Simulation summary

* amorphous 3:2:1 indium-gallium-zinc oxide, Ga atom (bonded to 5 O; 3.98 Å from the defect) at interstitial H (charge -1; as H on metal; nearest metals In at 1.8 Å, In at 1.9 Å, Ga at 2.9 Å, Ga at 3.0 Å and Ga at 3.1 Å): LAK on r²SCAN geometries (remark: such values missed their lab check; a learned potential made the glass; usually not the lowest form at this charge; includes a lasting rearrangement of the glass) ⁷¹Ga C_Q -16.6 MHz
* amorphous InGaZnO4 of low density (5.53 g/cm³), Ga atom (bonded to 4 O; 3.87 Å from the defect) at an O vacancy with one H 4.3 Å away (charge +1; as H on metal; the missing O was bonded to 3 Ga and 1 Zn; the metals nearest to the vacant site are Ga at 2.1 Å, Zn at 2.2 Å, Ga at 2.4 Å, Ga at 2.5 Å and Ga at 3.1 Å): r2SCAN (remark: such values missed their lab check; a learned potential made the glass; the structure isn't a minimum in HSE06) ⁷¹Ga C_Q 15.7 MHz, η (EFG) 0.08
* amorphous In-Ga oxide (In:Ga = 1:5), Ga atom (bonded to 4 O; 3.67 Å from the defect) at an O vacancy (charge +2; the missing O was bonded to 3 Ga; nearest metals Ga at 1.9 Å, Ga at 1.9 Å, Ga at 2.0 Å, Ga at 3.5 Å and Ga at 3.6 Å): LAK on r²SCAN geometries (remark: such values missed their lab check; a learned potential made the glass) ⁷¹Ga C_Q 12.8 MHz
* amorphous In-Ga oxide (In:Ga = 1:2), Ga atom (bonded to 4 O; 3.17 Å from the defect) at an O vacancy holding two H (charge 0; as two H on metals; the missing O was bonded to 2 Ga; nearest metals Ga at 1.7 Å, Ga at 1.9 Å, Ga at 2.6 Å, In at 3.4 Å and In at 3.5 Å): LAK on r²SCAN geometries (remark: such values missed their lab check; a learned potential made the glass; includes a lasting rearrangement of the glass) ⁷¹Ga C_Q 17.6 MHz